Simulation summary

Calculations on gaseous Ir(CO)4 with ωB97M-V//ωB97X-D3(BJ) yield a ground-state spin multiplicity of 2. Calculations on the transition state in the aqueous cleavage of the W-O bond of WO2(OH)-OWO2OH (a cluster model of WO3) by OH⁻ (6 further explicit waters, etchant at 1 mol/L, hydrolysis; at this point: W-O breaks) with ωB97M-V/SMD//B3LYP-D4 yield a W-O Wiberg bond order (bond to the leaving group) of 0.07, an intrinsic atomic orbital charge on the central W of 2.08 e and an intrinsic atomic orbital charge on the leaving O of -0.83 e.